When WPdSi2 (P4/mmm, No. 123) is calculated with SG4, the lowest optical phonon at the zone centre (negative if imaginary) is 66.28 cm⁻¹. We ran hybrid DFT (HSE06) on Cd2Pb2SeS3 (C2, No. 5) (on the lattice of Cd2Hg2SeS3) and found that its lowest optical phonon at the zone centre (negative if imaginary) is -50.78 cm⁻¹. When CdGaAlSSe3 (P1, No. 1) is calculated with DFT-PBEsol, the lowest optical phonon at the zone centre (negative if imaginary) is 64.36 cm⁻¹, the mean electronic relative permittivity is 6.673 and the long-wavelength refractive index (mean over directions) is 2.583. When VZnBr4 (C2/m, No. 12) (on the lattice of VCdBr4) is calculated with HSE06+D3(BJ), the lowest optical phonon at the zone centre (negative if imaginary) is 68.61 cm⁻¹. We ran SevenNet-0 (machine-learned potential) on MgHfIrGa (F-43m) and found that its lowest optical phonon at the zone centre (negative if imaginary) is 47.36 cm⁻¹. We ran DFT-PBEsol on BaGe2Sn3 (P6/mmm) and found that its lowest optical phonon at the zone centre (negative if imaginary) is 24.62 cm⁻¹. We ran PET-OMAD-S+D3(BJ) (machine-learned potential) on H (Pa-3) (at 3 GPa) and found that its lowest optical phonon at the zone centre (negative if imaginary) is -405.1 cm⁻¹. When Ba3ZnO (Pm-3m, No. 221) is calculated with hybrid DFT (HSE06), the lowest optical phonon at the zone centre (negative if imaginary) is 32.84 cm⁻¹. When CaZr2SO8 (Cmmm, No. 65) is calculated with MACE-MPA-0 (machine-learned potential), the lowest optical phonon at the zone centre (negative if imaginary) is 81.12 cm⁻¹. When VFe3 (Pm-3m, No. 221) (+1% uniaxial strain along [111], other dimensions held) is calculated with CHGNet 0.3.0 (machine-learned potential), the lowest optical phonon at the zone centre (negative if imaginary) is 144.8 cm⁻¹. We ran PET-OMAD-S (machine-learned potential) on Ti2GaGe3 (Amm2, No. 38) (+2.4% biaxial strain in the (001) plane, other dimensions held) and found that its lowest optical phonon at the zone centre (negative if imaginary) is 86.68 cm⁻¹. When KZnP (P63/mmc) (on the lattice of RbZnP) is calculated with MACE-MPA-0 (machine-learned potential), the lowest optical phonon at the zone centre (negative if imaginary) is 38.83 cm⁻¹. We ran MACE-MPA-0 (machine-learned potential) on LiSr2AgP2 (P-6m2, No. 187) and found that its lowest optical phonon at the zone centre (negative if imaginary) is 82.48 cm⁻¹. When CdZnO2 (P63/mmc) is calculated with DFT (r2SCAN), the lowest optical phonon at the zone centre (negative if imaginary) is -26.68 cm⁻¹. When ordered HgBr1.5I0.5 (Cm, No. 8) is calculated with DFT (LDA), the lowest optical phonon at the zone centre (negative if imaginary) is 13.60 cm⁻¹. We ran DFT-PBEsol on WMoSiGe3 (Cm, No. 8) (-0.5% uniaxial strain along [100]) and found that its lowest optical phonon at the zone centre (negative if imaginary) is 126.8 cm⁻¹.